Computed values

Crystal	Symmetry	System	Theory	Result
orthorhombic La2PtAlSn2	No. 44	+0.8% biaxial strain in the (001) plane	rev-vdW-DF2	volume 27 Å3/atom
tetragonal CsPbIF2	No. 123	-	AM05	C13 8.96 GPa; C33 48.49 GPa; C44 3.75 GPa; Poisson's ratio ν_H in the Hill approximation 0.327